DFT results

## Nb9Mo7 (Pm-3m), Sn_Nb defect (next to 7 Mo and 1 Nb), 1 in every 18 substituted
DFT-r2SCAN results
unit cell dimension a: 6.468 Å
average distance from the impurity site to the 8 nearest atoms: 2.849 Å
atomic volume change ΔΩ/Ω_0: 0.612 %

## Mg4ZnSTe2Se2 (P1)
SCAN0 results
remark: doubtful: it includes the strain energy of another functional's geometry
Mg4ZnSSe4–Mg4ZnSTe4 mixing energy (P1 endmembers as reference): 15.67 meV atom⁻¹

## ThIn2PbTe4 (P2/m), Cd substituting for In (site 1 of 2), 1 in 8
r²SCAN+rVV10 results
substitutional energy: 0.7 eV

## (001)-oriented Tl2ZnF4 surface (I4/mmm), thickness t = 20.7 Å
DFT-HSE06 results
E_vac − E_VBM: 6.8 eV

## Pt4AuCu (P4/mmm), V_Cu⁰ defect, 24 atoms per supercell
r²SCAN+SOC results
electronic DOS in a window of about ±0.4 eV centered on the Fermi energy: 0.985 states/eV per atom

## TiAl2 (Cmmm), Ru_Al defect (site 1 of 3), 6.25% Ru doping
DFT-r2SCAN results
unit cell dimension a: 3.905 Å
cell parameter along the b axis: 12.02 Å
c lattice constant: 3.983 Å
average distance from the impurity site to the 12 nearest atoms: 2.752 Å
atomic volume change ΔΩ/Ω_0: -0.872 %

## Sc3As2Se (C2/m), Ge_As defect, 1 in every 10 substituted
MACE-MPA-0 (machine-learned potential) results
substitutional energy: 1.2 eV

## MoPtPdNi (P4mm)
optPBE-vdW results
electronic DOS in a window of about ±0.4 eV centered on the Fermi energy: 0.896 states/eV per atom

## HfTi2VO8 (Cm)
r²SCANh results
remark: doubtful
calculated largest eigenvalue gap in the neighborhood of the Fermi level: 1.981 eV

## Sr2Zn3InAl4 (C222), Ni_Zn defect (4-fold site), 1 in every 9 substituted
DFT-r2SCAN results
electronic DOS in a window of about ±0.4 eV centered on the Fermi energy: 0.336 states/eV per atom

## (10-10)-oriented ScPd2AgGa2 surface (P-3m1), thickness t = 7.6 Å
DFT-HSE06 results
remark: doubtful: it includes the strain energy of another functional's geometry
specific surface energy: 1.4 J/m^2

## MgCd5Se6 (R3), As_Se defect (site 2 of 4), 1 in every 12 substituted
DFT-PBEsol results
substitutional energy: 2.1 eV

## Ta2WMoP4 (P-6m2), Nb_Ta defect, 1 in every 8 substituted
DFT-HSE06 results
electronic DOS in a window of about ±0.4 eV centered on the Fermi energy: 0.354 states/eV per atom

## Hf5ZrGa2O2 (Amm2)
HSEsol+SOC results
electronic DOS in a window of about ±0.4 eV centered on the Fermi energy: 0.395 states/eV per atom

## ZrAuCu3Ni (R3m)
DFT-r2SCAN results
formation energy: -0.3 eV/atom

## Ti3CAsN (P-3m1)
DFT-r2SCAN results
electronic DOS in a window of about ±0.4 eV centered on the Fermi energy: 0.360 states/eV per atom

## CsCO3 (R-3c), (11-20) surface, 5.9 Å film
DFT-r2SCAN results
specific surface energy: 0.2 J/m^2

## (110)-oriented MnCo4 surface (I4/m), thickness t = 3.9 Å
PET-OMat-S (machine-learned potential) results
specific surface energy: 2.7 J/m^2

## (11-20)-oriented Mg2CdZnSe4 surface (P3m1), thickness t = 8.3 Å
DFT-PBEsol results
specific surface energy: 0.4 J/m^2

## (001)-oriented CdGa2SnO6 surface (C2/c), thickness t = 8.3 Å
DFT-PBEsol results
E_vac − E_VBM: 6.2 eV

## NiTl2PbO6 (C2), V_Tl⁰ defect, 30-atom supercell, referenced to the pure elements
DFT-r2SCAN results
E_form: 3.7 eV

## Cu2RhSe4 (P2/m)
DFT (LDA) results
electronic DOS in a window of about ±0.4 eV centered on the Fermi energy: 0.438 states/eV per atom

## Ca2Cu3Zn (Fmmm), Zn_Cu⁰ defect (site 1 of 2), 36-atom supercell, referenced to the pure elements
PET-OMAD-S (machine-learned potential) results
E_form: -0.3 eV

## (001)-oriented lambda-MnO2 surface, thickness t = 4.0 Å
DFT-HSE06 results
remark: not the ground state
magnetic moment: 1.0 μB/atom

## Ca4GaP (P4/mmm), neutral P interstitial, 24-atom cell
BEEF-vdW results
electronic DOS in a window of about ±0.4 eV centered on the Fermi energy: 0.427 states/eV per atom

## (11-20)-oriented MoRu7 surface (P-6m2), thickness t = 6.8 Å
DFT-HSE06 results
remark: doubtful: it includes the strain energy of another functional's geometry
specific surface energy: 3.5 J/m^2

## Li4BaAs2 (R-3m)
DFT-PBEsol results
electron band mass: 0.39 m₀

## (100)-oriented HfAu5 surface (C2/m), thickness t = 8.8 Å
DFT-HSE06 results
electronic DOS in a window of about ±0.2 eV centered on the Fermi energy: 0.343 states/eV per atom

## BeCdSSe (P3m1), neutral Be vacancy, 36-atom cell, from the pure elements
PET-OMat-S (machine-learned potential) results
E_form: 1.6 eV

## Zn4SSe2Te (R3m)
DFT-HSE06 results
atomic volume: 24 Å^3/atom

## Ga8P7As (Fmm2), P_i⁰ defect, 32-atom supercell, referenced to the pure elements
DFT-r2SCAN results
remark: doubtful
E_form: 4.0 eV

## (110)-oriented MgCu2SiS2Se2 surface (Fmm2), thickness t = 11.0 Å
DFT-PBEsol results
specific surface energy: 0.7 J/m^2